[RPBE] Ir self-diffusion along the coincidence interface of Ir(111) with O-terminated α-quartz SiO2(0001), surface cell ratio 13:4, misorientation 13.9°, ε1 = -0.4% and ε2 = -0.4% in SiO2 (remark: the same calculation in r2SCAN missed its lab check; an idealized interface; metastable, as the host can rebuild around the defect): migration barrier of the Ir vacancy (along [-101]) = 2.00 eV, migration barrier of the Ir vacancy (along [1-21]) = 2.00 eV, migration barrier of the Ir self-interstitial (along [-101]) = 2.09 eV, migration barrier of the Ir self-interstitial (along [1-21]) = 2.09 eV